one-shot HSE06 on r2SCAN+rVV10 orbitals and geometries predicts that a slab model of the orthorhombic Pca21 HfO₂ (011) surface (free-standing, 8 cation layers) (polar axis along c, 2 H₂O adsorbed on each surface per 37 Å² cell) (remark: not checked against measurements; the bare film is only metastable; sensitive to the arrangement of H) has an ionisation energy change ΔIE from the bare film (bulk band-edge reference, two-face average) of -0.45 eV.
r2SCAN+rVV10 predicts that a substrate-free Hf₀.₅Zr₀.₅O₂ film 6 cation layers thick, cut parallel to the (110) plane of the tetragonal P42/nmc crystal (hkl relative to a 3.6 Å × 3.6 Å × 5.2 Å cell, alternating Hf and Zr cation planes, each surface covered with 1 HF per 26 Å² cell) (remark: not checked against measurements; the bare film is only metastable; it may have no barrier to the lower form; sensitive to the arrangement of H; only metastable) has an ionisation energy change ΔIE from the bare film (bulk band-edge reference, two-face average) of -0.04 eV.
HSE06 on r2SCAN+rVV10 geometries predicts that a slab model of the orthorhombic Pca21 ZrO₂ (101) surface (free-standing, 6 cation layers) (polar along c, added OH⁻/H⁺ ion pairs at 1 per 37 Å² cell, anion on the positive face and cation on the negative) (remark: not checked against measurements; the bare film is only metastable; sensitive to the arrangement of H) has an ionisation energy change ΔIE from the bare film (bulk band-edge reference, two-face average) of -0.33 eV.